DFT results

formula, case, method, remark, result
the reaction RhH(CO)4* → Rh(CO)4* + H* on Rh(111) precovered with 6.0 NH per nm², 1.01 nm² cell, harmonic transition-state theory on rev-vdW-DF2, "this method missed its lab check on clean surfaces' barriers; a bond is so stretched that an adsorbate may be little more than its pieces; the layer rearranges into a higher form than its reference, and a lower one may exist; an adsorbed state may be short-lived; it may split as it lands; may be too fast, as any rise to the separated fragments isn't counted", "200 °C forward rate constant, log10(k/s⁻¹) 13.0; 300 °C forward rate constant, log10(k/s⁻¹) 13.1; 400 °C forward rate constant, log10(k/s⁻¹) 13.1"
H scission step BH2OC(CH3)(CHC(CH3)(O))* → BHOC(CH3)(CHC(CH3)(O))* + H* on the (110) facet of Mo, -, harmonic transition-state theory on r²SCAN+rVV10//rev-vdW-DF2, "the same calculation in rev-vdW-DF2 missed its lab check on barriers; a lower, chelated state may have been missed", "200 °C forward rate constant, log10(k/s⁻¹) 10.7; 300 °C forward rate constant, log10(k/s⁻¹) 11.3; 400 °C forward rate constant, log10(k/s⁻¹) 11.8"
reaction Ru(C2H5)Cp(CO)2* → Ru(cyclo[CCHCHCHCH])(C2H5)(CO)2* + H* on Ru(10-15) precovered with 8.9 CO per nm², surface cell area 1.69 nm², harmonic transition-state theory on rev-vdW-DF2, "this method missed its lab check on clean surfaces' barriers; the barrier may be far too high, as the path may not begin at the reactant's lowest pose; may be too fast, as any rise to the separated fragments isn't counted", "200 °C forward rate constant, log10(k/s⁻¹) 2.2; 300 °C forward rate constant, log10(k/s⁻¹) 4.1; 400 °C forward rate constant, log10(k/s⁻¹) 5.4"
surface reaction SiH(CH3)3_ads → Si(CH3)3_ads + H_ads on Ir(111) with 7.8 × 10¹⁴ cm⁻² of preadsorbed CH3, surface cell area 1.03 nm², harmonic transition-state theory on rev-vdW-DF2, "this method missed its lab check on clean surfaces' barriers; the barrier may be too high, as the path starts above the reactants' lowest state; the layer rearranges into a higher form than its reference, and a lower one may exist; may be too fast, as any rise to the separated fragments isn't counted", "200 °C forward rate constant, log10(k/s⁻¹) -6.2; 300 °C forward rate constant, log10(k/s⁻¹) -3.5; 400 °C forward rate constant, log10(k/s⁻¹) -1.6; log10(sr) at 300 °C, with sr the reactive sticking coefficient without blocking by the layer -16.4"
reaction NiCp(NO)* → Ni(Cp)* + NO* on Al/Ni-terminated NiAl(110) precovered with 22.4 Ni per nm², surface cell area 0.94 nm², harmonic transition-state theory on rev-vdW-DF2, "this method missed its lab check on clean surfaces' barriers; the surface itself rearranges; the layer rearranges into a higher form than its reference, and a lower one may exist; an adsorbed state may be short-lived; may be too fast, as any rise to the separated fragments isn't counted", "200 °C forward rate constant, log10(k/s⁻¹) 7.9; 300 °C forward rate constant, log10(k/s⁻¹) 8.6; 400 °C forward rate constant, log10(k/s⁻¹) 9.2"